DFT results

compound  space group  method  result
ZrTaRu  Cmcm  r2SCAN  interband imaginary permittivity ε″ at 0.5 eV 27; interband imaginary permittivity ε″ at 0.75 eV 35; interband imaginary permittivity ε″ at 1 eV 34; interband imaginary permittivity ε″ at 1.25 eV 31; interband imaginary permittivity ε″ at 1.5 eV 31; interband imaginary permittivity ε″ at 2 eV 36
Nb2RhSi2  No. 12  r2SCAN  plasma frequency ω_p 2.52 eV; Fermi velocity v_F (rms) 3.37 ×10⁵ m/s; product of electrical resistivity ρ and carrier mean free path λ 27.9 ×10⁻¹⁶ Ω m²; lowest Drude plasma frequency 2.32 eV; max. plasma freq. 2.74 eV; electrical resistivity times electron mean free path (ρ·λ) for transport along the best axis 24.1 ×10⁻¹⁶ Ω m²
K2Y2ZrSe6  No. 12  r2SCAN+rVV10  volume per atom 29.7 A^3/atom
Pt3AuSi6  No. 166  r2SCAN  DOS at E_F with SOC 0.17 per eV per atom
NdPdSn  No. 62  r2SCAN  electron occupation of the 5d subshell per neodymium atom 2.1; Nd 5d-band center vs. E_F (occupied states) -2.12 eV; electron occupation of the 4d subshell per palladium atom 9.3; Pd 4d-band center vs. E_F (occupied states) -3.12 eV; electron occupation of the 5s subshell per tin atom 1.4; Sn 5s-band center vs. E_F (occupied states) -7.55 eV
LiScBr4  P2/m  r2SCAN with spin–orbit coupling  spin-orbit-induced spin splitting in the valence band 0.00 meV; coefficient α of the SOC-induced valence-band spin splitting 0.00 eV Å; spin splitting of the conduction band 0.00 meV; spin-splitting strength α in the conduction band 0.00 eV Å
CaPtIn  Pnma  r2SCAN  electron occupation of the 5d subshell per platinum atom 9.3; Pt 5d-band center vs. E_F (occupied states) -3.11 eV; electron occupation of the 5s subshell per indium atom 1.4; In 5s-band center vs. E_F (occupied states) -5.75 eV; electron occupation of the 5p subshell per indium atom 2.4; In 5p-band center vs. E_F (occupied states) -2.84 eV
SrAg2FeF8  No. 10  HSE06  size of the largest magnetic moment inside any iron atomic sphere 4.12 μB; size of the largest magnetic moment inside any silver atomic sphere 0.33 μB; size of the largest magnetic moment inside any fluorine atomic sphere 0.12 μB